DFT results

Compound & Symmetry & Method & Remark & Total energy with respect to the Cmcm structure [meV/atom] \\
\hline
α-ZrSi & Pnma & LAK & doubtful: it includes the strain energy of another functional's geometry & -1.63 \\
hafnium monosilicide & F$\bar{4}$3m & r²SCAN+SOC & - & 1321 \\
zirconium disilicide & Cmmm & MACE-MPA-0 (machine-learned potential) & - & 116.1 \\
NbSi & P2$_1$3 & WC & doubtful: it includes the strain energy of another functional's geometry & 103.6 \\
NiB & I41/amd & WC & doubtful: it includes the strain energy of another functional's geometry & 13.78 \\
vanadium monoboride & I4$_1$/amd & HSE06 hybrid DFT & doubtful: it includes the strain energy of another functional's geometry & 11.25 \\